First-principles data

compound & case & theory & remark & min. Ti-N bond distance [Å] & maximum Ti–N bond length [Å] & distance from surface Ti to the bonded B atom of the adsorbate [Å] \\
\hline
clean TiN(100) slab & surface Ti atom (bonded to 5 N, and to B of the adsorbate; level with the adsorbate-free surface's top heavy atom) beside the adsorbed product of the step B2H6 → H* + B2H5* (B2H6 dissociates at its B-H bond), adsorbed at a surface density of 0.86 × 10¹⁴ per cm² & r2SCAN+rVV10 & the product may have lower forms & 2.12 & 2.17 & 2.32 \\